crystal, space group, functional, remark, bulk modulus B0 [GPa]
TiNbRu2, "P4/mmm, no. 123", DFT (PBEsol), -, 244
Sc2TaPt3, "Immm, no. 71", DFT (PBEsol), -, 169
Na4GaBr5, "I4/m, no. 87", PET-OMat-S (machine-learned potential), -, 19
Sr2LiSi, "Amm2, no. 38", DFT (PBEsol), -, 26
HfVTi2N4, "Pmm2, no. 25", PET-MAD-S 1.6 (machine-learned potential), -, 262
Ca4Ni, "Pm-3m, no. 221", MACE-MPA-0 (machine-learned potential), -, 23
TiVInC, "P-6m2, no. 187", DFT (PBEsol), -, 142
CaZrP2O8, "C2/m, no. 12", DFT (PBEsol), -, 67
Cs3RbS2, P-4m2, DFT (PBEsol), -, 16
ordered HgTe0.25Se0.75, "P-43m, no. 215", Stillinger-Weber (force field), -, 49
Ra2YMoO6, "Fm-3m, no. 225", DFT (PBEsol), -, 149
ordered AgAlSe1.5Te0.5, "C2, no. 5", PET-OMAD-S (machine-learned potential), -, 55
TlPbTeBr, "R3m, no. 160", PET-OMAD-S (machine-learned potential), -, 26
MoPdGeSi, "Pmn2_1, no. 31", PET-OMat-S (machine-learned potential), doubtful: it relaxed to a cell whose proportions differ from the given one's by over 8%, 150
ordered PbCdS1.5Se0.5, "R-3m, no. 166", DFT (PBEsol), -, 68
SrGeSSe, "P4/mmm, no. 123", PET-MAD-S 1.6 (machine-learned potential), -, 57